DFT results

We ran DFT (r2SCAN) on the Ca-Cd-Tl compound Ca₃Cd₂Tl (space group Cmmm) and found that its plasma frequency is 5.62 eV, its root mean square (RMS) electron velocity on the Fermi surface is 7.94 ×10⁵ m/s, its bulk resistivity × electron mean free path is 13.2 ×10⁻¹⁶ Ω m², its min. plasma freq. is 5.52 eV, its largest principal value of ω_p is 5.73 eV and its resistivity scaling figure of merit ρλ for the best axis is 12.5 ×10⁻¹⁶ Ω m².
We ran DFT (r2SCAN) on the Hf-Mn compound HfMn₂ (space group R3̄m) and found that its plasma frequency is 3.40 eV, its root mean square (RMS) electron velocity on the Fermi surface is 3.31 ×10⁵ m/s, its bulk resistivity × electron mean free path is 15.4 ×10⁻¹⁶ Ω m², its min. plasma freq. is 3.21 eV, its largest principal value of ω_p is 3.75 eV and its resistivity scaling figure of merit ρλ for the best axis is 12.8 ×10⁻¹⁶ Ω m².
When the barium scandium sulfide Ba₅ScS₆ (space group C2/m) is calculated with r²SCAN+rVV10, the plasma frequency is 2.17 eV, the root mean square (RMS) electron velocity on the Fermi surface is 4.71 ×10⁵ m/s, the bulk resistivity × electron mean free path is 50.9 ×10⁻¹⁶ Ω m², the min. plasma freq. is 1.87 eV, the largest principal value of ω_p is 2.59 eV and the resistivity scaling figure of merit ρλ for the best axis is 37.6 ×10⁻¹⁶ Ω m².
When Ca3RuGa3Ge2 (space group P-62m) is calculated with DFT (r2SCAN), the plasma frequency is 3.44 eV, the root mean square (RMS) electron velocity on the Fermi surface is 3.85 ×10⁵ m/s, the bulk resistivity × electron mean free path is 18.3 ×10⁻¹⁶ Ω m², the min. plasma freq. is 2.65 eV, the largest principal value of ω_p is 3.77 eV and the resistivity scaling figure of merit ρλ for the best axis is 15.7 ×10⁻¹⁶ Ω m².
We ran DFT (r2SCAN) on β-LaYbS₃ and found that its plasma frequency is 0.25 eV, its root mean square (RMS) electron velocity on the Fermi surface is 0.87 ×10⁵ m/s, its bulk resistivity × electron mean free path is 812 ×10⁻¹⁶ Ω m², its min. plasma freq. is 0.23 eV, its largest principal value of ω_p is 0.27 eV and its resistivity scaling figure of merit ρλ for the best axis is 751 ×10⁻¹⁶ Ω m².
We ran DFT (r2SCAN) on the zirconium tantalum carbide ZrTa₅C₆ (space group C2/m) and found that its plasma frequency is 6.81 eV, its root mean square (RMS) electron velocity on the Fermi surface is 8.40 ×10⁵ m/s, its bulk resistivity × electron mean free path is 9.19 ×10⁻¹⁶ Ω m², its min. plasma freq. is 6.48 eV, its largest principal value of ω_p is 7.00 eV and its resistivity scaling figure of merit ρλ for the best axis is 8.70 ×10⁻¹⁶ Ω m².
When the calcium rhodium boride CaRh₄B₄ (space group P4₂/n) is calculated with DFT (r2SCAN), the plasma frequency is 3.13 eV, the root mean square (RMS) electron velocity on the Fermi surface is 3.49 ×10⁵ m/s, the bulk resistivity × electron mean free path is 18.6 ×10⁻¹⁶ Ω m², the min. plasma freq. is 1.90 eV, the largest principal value of ω_p is 4.70 eV and the resistivity scaling figure of merit ρλ for the best axis is 8.68 ×10⁻¹⁶ Ω m².
When the Sc-Mg-Zn compound Sc₂MgZn₂ (space group P4/mbm) is calculated with DFT (r2SCAN), the plasma frequency is 3.51 eV, the root mean square (RMS) electron velocity on the Fermi surface is 3.98 ×10⁵ m/s, the bulk resistivity × electron mean free path is 16.6 ×10⁻¹⁶ Ω m², the min. plasma freq. is 2.65 eV, the largest principal value of ω_p is 4.78 eV and the resistivity scaling figure of merit ρλ for the best axis is 9.00 ×10⁻¹⁶ Ω m².
When the scandium gallium germanide Sc₅Ga₂Ge₂ (space group Cmce) is calculated with DFT (r2SCAN), the plasma frequency is 2.19 eV, the root mean square (RMS) electron velocity on the Fermi surface is 2.89 ×10⁵ m/s, the bulk resistivity × electron mean free path is 31.9 ×10⁻¹⁶ Ω m², the min. plasma freq. is 2.00 eV, the largest principal value of ω_p is 2.35 eV and the resistivity scaling figure of merit ρλ for the best axis is 29.0 ×10⁻¹⁶ Ω m².
When the Ta-Cu compound Ta₄Cu₃ (space group P6/mmm) is calculated with DFT (r2SCAN), the plasma frequency is 3.94 eV, the root mean square (RMS) electron velocity on the Fermi surface is 3.66 ×10⁵ m/s, the bulk resistivity × electron mean free path is 12.8 ×10⁻¹⁶ Ω m², the min. plasma freq. is 3.36 eV, the largest principal value of ω_p is 4.91 eV and the resistivity scaling figure of merit ρλ for the best axis is 9.64 ×10⁻¹⁶ Ω m².
We ran DFT (r2SCAN) on the manganese nickel germanide MnNi₁₅Ge₄ (space group P4/mmm) and found that its plasma frequency is 2.04 eV, its root mean square (RMS) electron velocity on the Fermi surface is 1.78 ×10⁵ m/s, its bulk resistivity × electron mean free path is 26.1 ×10⁻¹⁶ Ω m², its min. plasma freq. is 1.56 eV, its largest principal value of ω_p is 2.24 eV and its resistivity scaling figure of merit ρλ for the best axis is 21.7 ×10⁻¹⁶ Ω m².
When the cobalt beryllium germanide Co₂BeGe (space group Fm3̄m) is calculated with DFT (r2SCAN), the plasma frequency is 4.65 eV, the root mean square (RMS) electron velocity on the Fermi surface is 5.40 ×10⁵ m/s and the bulk resistivity × electron mean free path is 13.5 ×10⁻¹⁶ Ω m².
We ran DFT (r2SCAN) on ordered Co₃Ge₀.₅Si₀.₅ (space group P4/mmm) and found that its plasma frequency is 5.69 eV, its root mean square (RMS) electron velocity on the Fermi surface is 4.88 ×10⁵ m/s, its bulk resistivity × electron mean free path is 9.33 ×10⁻¹⁶ Ω m², its min. plasma freq. is 5.67 eV, its largest principal value of ω_p is 5.72 eV and its resistivity scaling figure of merit ρλ for the best axis is 8.89 ×10⁻¹⁶ Ω m².
When the Ca-Co-Ni compound CaCoNi (space group Imma) is calculated with DFT (r2SCAN), the plasma frequency is 3.75 eV, the root mean square (RMS) electron velocity on the Fermi surface is 3.79 ×10⁵ m/s, the bulk resistivity × electron mean free path is 14.9 ×10⁻¹⁶ Ω m², the min. plasma freq. is 3.51 eV, the largest principal value of ω_p is 3.98 eV and the resistivity scaling figure of merit ρλ for the best axis is 11.5 ×10⁻¹⁶ Ω m².
We ran DFT (r2SCAN) on YAu2 (space group I4/mmm) and found that its plasma frequency is 4.93 eV, its root mean square (RMS) electron velocity on the Fermi surface is 7.50 ×10⁵ m/s, its bulk resistivity × electron mean free path is 15.9 ×10⁻¹⁶ Ω m², its min. plasma freq. is 4.82 eV, its largest principal value of ω_p is 5.14 eV and its resistivity scaling figure of merit ρλ for the best axis is 13.9 ×10⁻¹⁶ Ω m².
When Ni6Ga3Al (space group P21/m) is calculated with DFT (r2SCAN), the plasma frequency is 4.46 eV, the root mean square (RMS) electron velocity on the Fermi surface is 3.77 ×10⁵ m/s, the bulk resistivity × electron mean free path is 10.4 ×10⁻¹⁶ Ω m², the min. plasma freq. is 3.62 eV, the largest principal value of ω_p is 5.42 eV and the resistivity scaling figure of merit ρλ for the best axis is 7.51 ×10⁻¹⁶ Ω m².